Simulation summary

[DFT (PBEsol)] marcasite-type NiSe2 (Pnnm), (001) surface, 7.3 Å film: calculated energy band gap = 0.00 eV